Task: estimate the r2SCAN+rVV10 result for orthorhombic Mg2CdS3 (Fdd2).
Answer: modulus of rigidity (G) 19 GPa and elastic modulus 52 GPa

Task: estimate the DFT (r2SCAN) result for cubic Hg3BeTe4 (P-43m).
Answer: modulus of rigidity (G) 18 GPa and elastic modulus 47 GPa

Task: estimate the DFT (r2SCAN) result for orthorhombic Zr3AlO (Cmcm).
Answer: modulus of rigidity (G) 82 GPa and elastic modulus 207 GPa

Task: estimate the DFT (r2SCAN) result for tetragonal AgGa3As2Se2 (P-4m2).
Answer: modulus of rigidity (G) 28 GPa and elastic modulus 74 GPa

Task: estimate the DFT (r2SCAN) result for orthorhombic Hf6Zr3N (Cmc2_1).
Answer: modulus of rigidity (G) 67 GPa and elastic modulus 169 GPa

Q: What does DFT (r2SCAN) give for tetragonal CaHfIr (P4/nmm)?
A: The modulus of rigidity (G) is 17 GPa and the elastic modulus is 47 GPa.

Task: estimate the r2SCAN+U result for triclinic KMnPO4 (P-1).
Answer: modulus of rigidity (G) 17 GPa and elastic modulus 44 GPa

Q: What does DFT (r2SCAN) give for CaAg2Al (Pnma)?
A: The modulus of rigidity (G) is 26 GPa and the elastic modulus is 69 GPa.